Compound, Space group, Functional, Result
CuIn36NaNi17Sn5, P1, r²SCAN, energy relative to competing phases 22 meV/atom
δ′-O3SiSr(001) surface, P2_1/c, r²SCAN, E_surf 0.83 J/m²